First-principles data

At the PBEsol level, scandium monoselenide (space group #225) (same cell size and shape as LaSe) shows a mean nearest-neighbour (NN) spacing of 3.010 Å and an average distance from the Sc site to its 6 nearest neighbors of 3.010 Å.

At the PBEsol level, TiV2CN2 (space group P-6m2) (on the lattice of TiW2CN2) shows a mean nearest-neighbour (NN) spacing of 2.156 Å and an average distance from the V site to its 6 nearest neighbors of 2.151 Å.